We ran r2SCAN on an In atom (neighbours O at 2.09, 2.12, 2.20, 2.22 and 2.44 Å; nearest metal In at 3.17 Å; 4.61 Å from the defect) at an O vacancy holding one H (charge 0; as H on metal; the missing O was bonded to 2 Ga and 1 Zn; nearest metals Zn at 1.8 Å, Ga at 2.0 Å, Ga at 2.8 Å, Ga at 3.7 Å and Ga at 4.0 Å) in a-InGaZnO4 at a low density of 5.24 g/cm³ (remark: not checked against measurements; a learned potential made the glass; this method's Ga and In couplings were 30 to 70% too small in two measured radicals; the isotropic part lacks core polarization; this form is never the stable one in HSE06) and found that its ¹¹⁵In isotropic hyperfine coupling constant is 55.0 MHz, its ¹¹⁵In hyperfine coupling tensor principal component (smallest in magnitude) is 54.7 MHz, its principal hyperfine parameter Aii of ¹¹⁵In (second largest in magnitude) is 54.8 MHz and its largest-magnitude principal value of the ¹¹⁵In hyperfine tensor is 55.5 MHz.
We ran r2SCAN on an In atom (neighbours O at 2.11, 2.14 and 2.19 Å; H at 1.91 Å; nearest metal Zn at 3.06 Å; 1.91 Å from the defect) with the most spin in its sphere at an O vacancy with one H 3.6 Å away (charge 0; as H on metal; the missing O was bonded to 3 In; the metals nearest to the vacant site are In at 2.0 Å, In at 2.0 Å, In at 2.7 Å, In at 3.4 Å and In at 3.5 Å) in amorphous In-Zn oxide (In:Zn = 2:1) (remark: not checked against measurements; a learned potential made the glass; it may ionize in a larger cell; this method's Ga and In couplings were 30 to 70% too small in two measured radicals; the isotropic part lacks core polarization; this form is never the stable one in HSE06) and found that its ¹¹⁵In isotropic hyperfine coupling constant is 2435 MHz, its ¹¹⁵In hyperfine coupling tensor principal component (smallest in magnitude) is 2348 MHz, its principal hyperfine parameter Aii of ¹¹⁵In (second largest in magnitude) is 2350 MHz and its largest-magnitude principal value of the ¹¹⁵In hyperfine tensor is 2607 MHz.
When an In atom (neighbours O at 2.09, 2.11, 2.15, 2.23 and 2.25 Å; nearest metal Zn at 3.19 Å; 4.91 Å from the defect) at an O vacancy holding one H (charge 0; as H on metal; the missing O was bonded to 1 In and 2 Ga; nearest metals Ga at 1.7 Å, Ga at 1.9 Å, In at 2.4 Å, Ga at 3.4 Å and Zn at 3.5 Å) in a-In–Ga–Zn–O with cation ratio In:Ga:Zn = 1:4:1 is calculated with LAK on r2SCAN geometries (remark: not checked against measurements; a learned potential made the glass; it may ionize in a larger cell; the isotropic part lacks core polarization; this form is never the stable one in HSE06), the ¹¹⁵In isotropic hyperfine coupling constant is 197 MHz, the ¹¹⁵In hyperfine coupling tensor principal component (smallest in magnitude) is 193 MHz, the principal hyperfine parameter Aii of ¹¹⁵In (second largest in magnitude) is 194 MHz and the largest-magnitude principal value of the ¹¹⁵In hyperfine tensor is 203 MHz.
When an In atom (neighbours O at 2.13, 2.13, 2.15, 2.19 and 2.20 Å; nearest metal Zn at 2.96 Å; 5.37 Å from the defect) at an O vacancy with one H 2.0 Å away (charge 0; as H on metal; the missing O was bonded to 4 Zn; the metals nearest to the vacant site are Zn at 1.9 Å, Zn at 1.9 Å, Zn at 2.3 Å, Zn at 2.4 Å and Zn at 3.4 Å) in non-crystalline In-Zn oxide of metal composition In:Zn = 1:5 is calculated with HSE06 on r2SCAN geometries (remark: not checked against measurements; a learned potential made the glass; it may ionize in a larger cell; this method's Ga and In couplings were 30 to 70% too small in two measured radicals; the isotropic part lacks core polarization; this form is never the stable one in HSE06), the ¹¹⁵In isotropic hyperfine coupling constant is 54.6 MHz, the ¹¹⁵In hyperfine coupling tensor principal component (smallest in magnitude) is 53.6 MHz, the principal hyperfine parameter Aii of ¹¹⁵In (second largest in magnitude) is 53.7 MHz and the largest-magnitude principal value of the ¹¹⁵In hyperfine tensor is 56.6 MHz.